With r2SCAN meta-GGA, we obtain for the TiN(111) surface (space group Fm3̄m) (one face of a slab cut with steps, 17.1 Å thick, lateral cell 5.98 by 5.98 Å, included angle 60°, Ti lying 1.92 Å under that face's outermost atom) (remark: r2SCAN probably overstates the clean faces' magnetism) a Bader charge of 1.93 e and a d_min(Ti-N) of 2.093 angstrom.